Calculated properties

Calculations on orthorhombic CuMgO4Pt (Imma) with r2SCAN meta-GGA yield an E_form of -1.32 eV per atom. With r²SCAN+U shifted to the HSE06 gap, we obtain for orthorhombic rubidium ferrite (Pbca) an index of refraction along a at a wavelength of 589 nm of 1.89, an index of refraction for b-polarized light (589 nm) of 1.89 and a refractive index at 589 nm for light polarized along c of 1.91. Calculations on rhombohedral As2O6PaRb (R-3) with r²SCAN shifted to the HSE06 gap yield a static index of refraction (electronic only) of 1.87, an ε∞ of 3.48, a 589 nm refractive index of 1.91, a birefringence Δn at long wavelengths of 0.123, a birefringence Δn at 589 nm of 0.136 and a Vd of 29. Calculations on orthorhombic EuIn4Ir (Cmcm) with r2SCAN meta-GGA yield a 11 component of the elastic stiffness tensor in Voigt notation of 119 GPa, a 12 component of the elastic stiffness tensor in Voigt notation of 36.9 GPa, a 13 component of the elastic stiffness tensor in Voigt notation of 63.8 GPa, a 22 component of the elastic stiffness tensor in Voigt notation of 118 GPa, a 23 component of the elastic stiffness tensor in Voigt notation of 46.2 GPa and a 33 component of the elastic stiffness tensor in Voigt notation of 88.8 GPa. With r2SCAN meta-GGA, we obtain for Sc3Ni (Immm) a Sc 3d partial density of states at the Fermi level per eV per Sc atom of 0.94 and a Ni 3d partial density of states at the Fermi level per eV per Ni atom of 0.44. Calculations on monoclinic FeLa4Zn (C2/c) with r2SCAN meta-GGA yield a local magnetic moment on Fe of 2.37 μB and a local magnetic moment on Zn of 0.08 μB. Calculations on monoclinic Se4Y3 (C2/m) with r²SCAN+rVV10 yield a volume of 26.9 Å³ per atom. With r2SCAN meta-GGA, we obtain for Mn3RhSe6 (R3) a shear modulus of elasticity of 28.6 GPa, a Young's modulus (Y) of 76.2 GPa, a Poisson ratio of 0.33, a volumetric mass density of 5.99 g/cc, a bulk modulus (K) of 76.2 GPa and an AU of 0.14. With r²SCAN+rVV10, we obtain for tetragonal BiCLa2Y (P4/mmm) a σ_abs/V for a small spherical nanoparticle in water at λ = 400–700 nm of 15 μm²/μm³ and a σ_abs/V for a small spherical nanoparticle in water at λ = 700–1350 nm of 11 μm²/μm³. Calculations on Y4PtS2 (Cmcm) with r2SCAN meta-GGA yield a 11 component of the elastic stiffness tensor in Voigt notation of 152 GPa, a 12 component of the elastic stiffness tensor in Voigt notation of 66.2 GPa, a 13 component of the elastic stiffness tensor in Voigt notation of 42.7 GPa, a 22 component of the elastic stiffness tensor in Voigt notation of 122 GPa, a 23 component of the elastic stiffness tensor in Voigt notation of 53.0 GPa and a 33 component of the elastic stiffness tensor in Voigt notation of 144 GPa. Calculations on MgNiF5 (C2/c) with r²SCAN+U yield a distance between the nearest nickel and fluorine atoms of 1.79 Å and a distance between the nearest magnesium and fluorine atoms of 1.94 Å. Calculations on tetragonal Au3Ca2PdZn4 (P-4m2) with r2SCAN meta-GGA (remark: metallic, and in good metals electrons carry most of the heat) yield a K/μ of 5.15, a vl of 3.40 km s⁻¹, a S-wave velocity VS of 1.34 km s⁻¹, a vm of 1.52 km s⁻¹, a Debye characteristic temperature of 168 K and a minimal lattice thermal conductivity (k_min) of 0.47 W/m-K. Calculations on orthorhombic CuLa2S5Sc (Pnma) with r2SCAN meta-GGA yield a calculated energy gap of 0.72 eV. With r2SCAN meta-GGA, we obtain for YRh2Al3 (P6/mmm) a spectral position of the reflectivity minimum of 400 nm and a R at the reflectance dip of 30 %. Calculations on trigonal AlCs2H6Li (P-3m1) with r2SCAN meta-GGA yield an electron effective mass m* of 0.45 m0. Calculations on orthorhombic PSTi (Immm) with r2SCAN meta-GGA (remark: metallic, and in good metals electrons carry most of the heat) yield a K/μ of 1.37, a vl of 7.91 km s⁻¹, a S-wave velocity VS of 4.81 km s⁻¹, a vm of 5.32 km s⁻¹, a Debye characteristic temperature of 636 K and a minimal lattice thermal conductivity (k_min) of 1.6 W/m-K. Calculations on cubic CrW3 (Fm-3m) with r2SCAN meta-GGA yield an unscreened plasma energy of the conduction electrons of 5.19 eV, an energy of the lowest-lying plasmon of 16.27 eV, an opaque-surface solar absorptance α_sol of 37 %, a visible light transmittance of a 10 nm film of 16 % and a ⟨ε2^inter⟩ (800–2500 nm) of 57. With r2SCAN meta-GGA, we obtain for triclinic Mn3Nd2S12Sb4 (P-1) (remark: 4f levels left out) an energy above the ground-state hull of 10 meV per atom, a volumetric mass density of 4.68 g/cc, a total magnetic moment μ_tot excluding 4f electrons of 0.00 μB per formula unit and a formation energy per atom including spin-orbit coupling of -1.021 eV per atom. Calculations on monoclinic NiSe2Zr (P2/m) with r2SCAN meta-GGA yield a volume of 19.4 Å³ per atom. With r2SCAN meta-GGA, we obtain for tetragonal As3Ni4SbY2 (P-4m2) a σ_abs/V for a small spherical nanoparticle in water at λ = 400–700 nm of 17 μm²/μm³ and a σ_abs/V for a small spherical nanoparticle in water at λ = 700–1350 nm of 7.4 μm²/μm³. With r2SCAN meta-GGA, we obtain for orthorhombic zinc nitride fluoride (Pna21) a K/μ of 2.40, a vl of 3.98 km s⁻¹, a S-wave velocity VS of 2.06 km s⁻¹, a vm of 2.31 km s⁻¹, a Debye characteristic temperature of 272 K and a minimal lattice thermal conductivity (k_min) of 0.70 W/m-K. With r²SCAN+rVV10, we obtain for rhombohedral AtBrK2 (R-3m) a distance between the nearest potassium and bromine atoms of 3.32 Å and a distance between the nearest potassium and astatine atoms of 3.55 Å. With r2SCAN meta-GGA, we obtain for monoclinic GaNiSr (C2/m) an average partial charge on strontium by Bader partitioning of 1.28 e, an average partial charge on nickel by Bader partitioning of -0.85 e and an average partial charge on gallium by Bader partitioning of -0.44 e. Calculations on rhombohedral AlFe4Si2V (R-3m) with r2SCAN meta-GGA yield a 11 component of the elastic stiffness tensor in Voigt notation of 499 GPa, a 12 component of the elastic stiffness tensor in Voigt notation of 145 GPa, a 13 component of the elastic stiffness tensor in Voigt notation of 145 GPa, a 33 component of the elastic stiffness tensor in Voigt notation of 492 GPa, a 44 component of the elastic stiffness tensor in Voigt notation of 174 GPa and a 14 component of the elastic stiffness tensor in Voigt notation of 0.2 GPa.